{"compound": "elemental gallium-I", "system": "+2% uniaxial strain along [010], other dimensions held", "method": "DFT (LDA)", "density of states within about 0.2 eV of the Fermi level [states/eV per atom]": 0.204, "mean Fermi velocity [10⁵ m/s]": 8.216, "energy relative to the unstrained cell [meV/atom]": 3.085, "uniaxial stress, positive in tension [GPa]": 2.663}
{"compound": "InGaSbCl", "space_group": "P3m1", "system": "on the lattice of InGaSbBr", "method": "rev-vdW-DF2", "density of states within about 0.2 eV of the Fermi level [states/eV per atom]": 0.268}
{"compound": "TaHfSe4", "space_group": "P2/m", "system": "+2.25% shear strain between [010] and [001]", "method": "DFT-PBE", "density of states within about 0.2 eV of the Fermi level [states/eV per atom]": 0.347}
{"compound": "AuCuSn2", "space_group": "Pmma", "system": "-1.5% uniaxial strain along [010]", "method": "DFT-PBE", "density of states within about 0.2 eV of the Fermi level [states/eV per atom]": 0.363, "energy relative to the unstrained cell [meV/atom]": 0.823, "uniaxial stress, positive in tension [GPa]": -0.769}
{"compound": "ZrPtSi2", "space_group": "Pmc21", "system": "+2% uniaxial strain along [010]", "method": "DFT-PBE", "density of states within about 0.2 eV of the Fermi level [states/eV per atom]": 0.486}
{"compound": "ordered Ta0.5Nb0.5C", "space_group": "Pmm2", "method": "DFT (LDA)", "density of states within about 0.2 eV of the Fermi level [states/eV per atom]": 0.806, "mean Fermi velocity [10⁵ m/s]": 3.558}
{"compound": "CoCuAl2", "space_group": "P4/mmm", "method": "DFT (LDA)", "density of states within about 0.2 eV of the Fermi level [states/eV per atom]": 0.501, "mean Fermi velocity [10⁵ m/s]": 4.440, "largest spin moment on one atom [μB]": 0.000}
{"compound": "BaPd2As2", "space_group": "P4/mmm", "method": "PBE+U", "density of states within about 0.2 eV of the Fermi level [states/eV per atom]": 0.392}
{"compound": "NiBNP", "space_group": "P-6m2", "system": "+1.2% biaxial strain in the (0001) plane", "method": "rev-vdW-DF2", "density of states within about 0.2 eV of the Fermi level [states/eV per atom]": 0.552, "energy relative to the unstrained cell [meV/atom]": 6.657, "mean in-plane stress, positive in tension [GPa]": 6.447}
{"compound": "VMnP", "space_group": "P4/nmm", "method": "revTPSS", "remark": "doubtful", "density of states within about 0.2 eV of the Fermi level [states/eV per atom]": 0.711, "spin polarisation near the Fermi level [%]": -37.30, "largest spin moment on one atom [μB]": 1.706}
{"compound": "LuNi2 Laves phase", "space_group": "Fd-3m", "system": "-1.6% uniaxial strain along [001]", "method": "PW91", "density of states within about 0.2 eV of the Fermi level [states/eV per atom]": 0.667}
{"compound": "PdNi2", "space_group": "Immm", "system": "+1.5% uniaxial strain along [001], other dimensions held", "method": "WC", "density of states within about 0.2 eV of the Fermi level [states/eV per atom]": 1.745, "mean Fermi velocity [10⁵ m/s]": 2.258, "spin polarisation near the Fermi level [%]": -82.78, "largest spin moment on one atom [μB]": 0.779}
{"compound": "MnFe2Co2", "space_group": "Fmmm", "system": "+2.25% biaxial strain in the (001) plane", "method": "DFT-PBEsol", "remark": "doubtful", "density of states within about 0.2 eV of the Fermi level [states/eV per atom]": 1.194, "energy relative to the unstrained cell [meV/atom]": 11.39}
{"compound": "Mn3Ni3SbP2", "space_group": "P-6", "method": "DFT (LDA)", "density of states within about 0.2 eV of the Fermi level [states/eV per atom]": 0.715, "spin polarisation near the Fermi level [%]": -61.76, "largest spin moment on one atom [μB]": 2.248}
{"compound": "HfWN2", "space_group": "P3m1", "method": "DFT-PBEsol", "density of states within about 0.2 eV of the Fermi level [states/eV per atom]": 0.255, "mean Fermi velocity [10⁵ m/s]": 2.327}
{"compound": "AlB3N2P2", "space_group": "Cm", "method": "r²SCAN+D3(BJ)", "density of states within about 0.2 eV of the Fermi level [states/eV per atom]": 0.161}
{"compound": "V3Pb", "space_group": "P63/mmc", "method": "rSCAN", "density of states within about 0.2 eV of the Fermi level [states/eV per atom]": 1.172}
{"compound": "PtCu2", "space_group": "Immm", "method": "DFT-PBEsol", "density of states within about 0.2 eV of the Fermi level [states/eV per atom]": 0.431, "mean Fermi velocity [10⁵ m/s]": 6.237}
{"compound": "LiCdPtSn", "space_group": "F-43m", "method": "DFT (LDA)", "density of states within about 0.2 eV of the Fermi level [states/eV per atom]": 0.253, "mean Fermi velocity [10⁵ m/s]": 10.15}
{"compound": "Hf2ZrSe3Te3", "space_group": "Cm", "system": "-1% uniaxial strain along [010]", "method": "PBE+D3(BJ)", "density of states within about 0.2 eV of the Fermi level [states/eV per atom]": 0.222, "energy relative to the unstrained cell [meV/atom]": 0.666, "uniaxial stress, positive in tension [GPa]": -0.765}
{"compound": "BeCu2SiC2", "space_group": "P-6m2", "method": "DFT (LDA)", "density of states within about 0.2 eV of the Fermi level [states/eV per atom]": 0.225}
{"compound": "alpha-elemental tin", "space_group": "Fd-3m", "system": "at 1 GPa", "method": "PBEsol+SOC", "density of states within about 0.2 eV of the Fermi level [states/eV per atom]": 0.074}
{"compound": "ordered CGe0.5Si2.5", "space_group": "Cm", "method": "DFT (LDA)", "density of states within about 0.2 eV of the Fermi level [states/eV per atom]": 0.251}
{"compound": "PdPt3", "space_group": "P4/mmm", "system": "on the lattice of PdNi3", "method": "PW91", "density of states within about 0.2 eV of the Fermi level [states/eV per atom]": 1.208, "mean Fermi velocity [10⁵ m/s]": 4.589}
{"compound": "B1 indium mononitride", "system": "-1.6% uniaxial strain along [001]", "method": "DFT-PBE", "remark": "doubtful", "density of states within about 0.2 eV of the Fermi level [states/eV per atom]": 0.015}
{"compound": "PbHfCSn", "space_group": "R3m", "method": "DFT (LDA)", "density of states within about 0.2 eV of the Fermi level [states/eV per atom]": 0.275}
{"compound": "Pt2OTe", "system": "2D sheet", "method": "DFT-r2SCAN", "density of states within about 0.2 eV of the Fermi level [states/eV per atom]": 0.763}
{"compound": "Pd3Ni3GeSi2", "space_group": "Pm", "system": "-3% uniaxial strain along [100]", "method": "DFT-PBEsol", "density of states within about 0.2 eV of the Fermi level [states/eV per atom]": 0.250, "energy relative to the unstrained cell [meV/atom]": 4.652, "uniaxial stress, positive in tension [GPa]": -3.974}
{"compound": "BaGa2", "space_group": "P4/nmm", "method": "DFT-PBEsol", "density of states within about 0.2 eV of the Fermi level [states/eV per atom]": 0.285, "shear modulus (Hill average) [GPa]": 20.37, "Young's modulus (Hill average) [GPa]": 49.90, "elastic constant C11 [GPa]": 65.12, "elastic constant C12 [GPa]": 15.86, "elastic constant C13 [GPa]": 19.87}
{"compound": "Ti2CO", "space_group": "R-3m", "system": "+2% biaxial strain in the (11-20) plane", "method": "LAK", "density of states within about 0.2 eV of the Fermi level [states/eV per atom]": 0.402}
{"compound": "rocksalt zirconium(IV) carbide", "space_group": "Fm-3m", "system": "+1.5% uniaxial strain along [001]", "method": "DFT-PBE", "density of states within about 0.2 eV of the Fermi level [states/eV per atom]": 0.154, "mean Fermi velocity [10⁵ m/s]": 5.528, "energy relative to the unstrained cell [meV/atom]": 3.574, "uniaxial stress, positive in tension [GPa]": 5.881}
{"compound": "In2Al2O3S3", "space_group": "R3", "system": "at 5 GPa", "method": "DFT-PBE", "density of states within about 0.2 eV of the Fermi level [states/eV per atom]": 0.158}